Computed values

Crystal, Space group, System, Functional, Remark, ω_max(Γ) [1/cm]
Zn4RhSc, F-43m, "ε_[001] = +1.2%, uniaxial", r2SCAN, without LO-TO splitting, 338
VW2Nb3, P4/mmm, -, PBEsol, without LO-TO splitting, 256
SnCdAg2S4, Pm, -, GAM, without LO-TO splitting, 342
InZrLiCa, F-43m, -, SevenNet-l3i5 (machine-learned potential), without LO-TO splitting, 233